Calculated properties

With BEEF-vdW, we obtain for GeZrSnO6 (space group Cm) an effective mass of electrons of 0.39 m0.
With r2SCAN, we obtain for tetragonal scheelite LuNbO$_4$ (remark: doubtful) an effective mass of electrons of 2.30 m0.
Calculations on rhombohedral HfOHI (space group R$\bar{3}$m) with rVV10 yield an effective mass of electrons of 0.86 m0.
Calculations on monoclinic BaAlSiN$_3$ (space group P2$_1$) with vdW-DF-cx yield an effective mass of electrons of 0.55 m0.
With HLE16, we obtain for monoclinic Mg$_2$SiTe$_3$Se (space group Cm) an effective mass of electrons of 1.10 m0.
With LDA, we obtain for Mg4HgZnO6 (space group P-3m1) an effective mass of electrons of 0.45 m0.
Calculations on tetragonal LaTeO (space group I4/mmm) with PBEsol (remark: doubtful: the gap is so narrow that the bands may be inverted) yield an effective mass of electrons of 0.31 m0.
With SCAN+rVV10, we obtain for BaP2O6 (space group P-31m) an effective mass of electrons of 0.62 m0.
Calculations on magnesite (MgCO$_3$) (space group R$\bar{3}$c) ((0001) biaxial strain, ε = +0.75%) with GLLB-SC yield an effective mass of electrons of 1.76 m0.
With mBJ, we obtain for tetragonal KAg$_2$PSe$_4$ (space group I$\bar{4}$2m) an effective mass of electrons of 0.29 m0.
With AK13, we obtain for GaAlSTeSe (space group P1) (remark: doubtful) an effective mass of electrons of 1.21 m0.
Calculations on hexagonal ScTlSe$_2$ (space group P6$_3$/mmc) with optB88-vdW (remark: doubtful) yield an effective mass of electrons of 0.41 m0.